Computed values

Calculations on h-boron nitride with r2SCAN+rVV10 yield a lowest Γ-point phonon frequency excluding acoustic modes (imaginary reported as negative) of 52.26 cm^-1. With vdW-DF-C09, we obtain for Ag1 I5 Li4 (R3m) a lowest Γ-point phonon frequency excluding acoustic modes (imaginary reported as negative) of 14.10 cm^-1. Calculations on wurtzite gallium mononitride (P63mc) (+3% biaxial strain parallel to (10-10), zero out-of-plane strain) with PBE0 yield a lowest Γ-point phonon frequency excluding acoustic modes (imaginary reported as negative) of 145.1 cm^-1. Calculations on ordered Mg0.5Cd0.25Zn0.25Te (P-4m2) (biaxially strained by +2% in the (110) plane) with LDA+U yield a lowest Γ-point phonon frequency excluding acoustic modes (imaginary reported as negative) of 32.28 cm^-1, an average high-frequency dielectric constant of 7.142 and a long-wavelength refractive index n∞ averaged over polarisation directions of 2.672. With SevenNet-l3i5 (machine-learned potential), we obtain for Cd3 In3 P3 S1 Se2 (Cm) (pressure: 1.5 GPa) a lowest Γ-point phonon frequency excluding acoustic modes (imaginary reported as negative) of 45.04 cm^-1. With DFT-r2SCAN, we obtain for NaBa2TlI6 (R3) a lowest Γ-point phonon frequency excluding acoustic modes (imaginary reported as negative) of 24.91 cm^-1, an average high-frequency dielectric constant of 3.371, a long-wavelength refractive index n∞ averaged over polarisation directions of 1.836 and a Δn (ne − no) of -0.013. Calculations on Ba1 Bi1 S3 (Imma) with SevenNet-0 (machine-learned potential) yield a lowest Γ-point phonon frequency excluding acoustic modes (imaginary reported as negative) of -39.65 cm^-1. Calculations on KGaTe2 (I4/mcm) with DFT-HSE06 yield a lowest Γ-point phonon frequency excluding acoustic modes (imaginary reported as negative) of 59.35 cm^-1. With DFT-PBEsol, we obtain for C1 Ge4 Si3 (Pm) a lowest Γ-point phonon frequency excluding acoustic modes (imaginary reported as negative) of 50.33 cm^-1. With HSEsol, we obtain for Hf1 Mo1 Ta1 W1 (Pmmm) (with the lattice vectors of TiTaWMo) a lowest Γ-point phonon frequency excluding acoustic modes (imaginary reported as negative) of 133.1 cm^-1. Calculations on Sr2CuO3 (distrontium copper trioxide) (Immm) (+2.4% biaxial strain parallel to (001), zero out-of-plane strain) with DFT-PBEsol yield a lowest Γ-point phonon frequency excluding acoustic modes (imaginary reported as negative) of 112.0 cm^-1. Calculations on ordered Sn0.125Ge0.125Si0.75 (Pmm2) with GFN1-xTB (tight binding) yield a lowest Γ-point phonon frequency excluding acoustic modes (imaginary reported as negative) of 48.97 cm^-1. Calculations on Ba3 Lu2 O7 (I4/mmm) (+2% biaxial strain parallel to (110), zero out-of-plane strain) with MACE-MPA-0 (machine-learned potential) yield a lowest Γ-point phonon frequency excluding acoustic modes (imaginary reported as negative) of 32.67 cm^-1. With DFT-HSE06, we obtain for B1 Cu3 La1 (Pm-3m) a lowest Γ-point phonon frequency excluding acoustic modes (imaginary reported as negative) of -96.85 cm^-1. With r2SCAN+D3(BJ), we obtain for Hf3S4Te2 (C2/m) (+1% biaxial strain in the (100) plane) a lowest Γ-point phonon frequency excluding acoustic modes (imaginary reported as negative) of 43.16 cm^-1. With DFT-HSE06, we obtain for As2 Ga6 In1 P5 (R3m) (under uniaxial strain of -0.75% in the [11-20] direction) a lowest Γ-point phonon frequency excluding acoustic modes (imaginary reported as negative) of 37.28 cm^-1. With HSE12, we obtain for Ag2 Ga2 La1 Sr1 (P-3m1) (remark: doubtful: it relaxed to a cell whose proportions differ from the given one's by over 8%) a lowest Γ-point phonon frequency excluding acoustic modes (imaginary reported as negative) of 74.37 cm^-1. Calculations on TiAl2Si (Cmcm) with DFT-PBEsol yield a lowest Γ-point phonon frequency excluding acoustic modes (imaginary reported as negative) of 120.5 cm^-1, an EPC constant λ of 0.335 and a conduction-electron mean free path at room temperature of 6.557 nm. With DFT (LDA), we obtain for ClF (chlorine monofluoride) (P21/c) (pressure: 1.5 GPa) a lowest Γ-point phonon frequency excluding acoustic modes (imaginary reported as negative) of 62.31 cm^-1. With SevenNet-0+D3(BJ) (machine-learned potential), we obtain for Pt1 S6 Sn1 Ti1 (R3) (+2.4% biaxial strain parallel to (0001), zero out-of-plane strain) (remark: doubtful: it relaxed to a cell whose proportions differ from the given one's by over 8%) a lowest Γ-point phonon frequency excluding acoustic modes (imaginary reported as negative) of 56.24 cm^-1. Calculations on Ga1 N4 Sc2 Y1 (Pm) (with the lattice vectors of YIn2GaN4) with DFT-HSE06 yield a lowest Γ-point phonon frequency excluding acoustic modes (imaginary reported as negative) of 118.0 cm^-1. Calculations on O6 Sn1 Sr1 W1 (P312) with vdW-DF2 yield a lowest Γ-point phonon frequency excluding acoustic modes (imaginary reported as negative) of 66.42 cm^-1. With DFT-PBEsol, we obtain for Cd1 H6 Ir1 Na1 (F-43m) (pressure: 5 GPa) a lowest Γ-point phonon frequency excluding acoustic modes (imaginary reported as negative) of 91.25 cm^-1. With vdW-DF2, we obtain for Co1 Mo1 (P4/mmm) (with the lattice vectors of MoIr) a lowest Γ-point phonon frequency excluding acoustic modes (imaginary reported as negative) of 83.19 cm^-1.